Simulation summary

wurtzite AlN in P6_3mc, hexagonal, (Si_{Al} + V_{Al}) complex, charge 0, spin 1, about C1 symmetry, nucleus: Al with 4 N at 1.87 to 1.90 Å, 1.87 Å from the atom with the most spin; r2SCAN on HSE06 geometries; ²⁷Al C_Q 2.93 MHz; integrated spin magnetization in the atom's Voronoi volume -0.002 electrons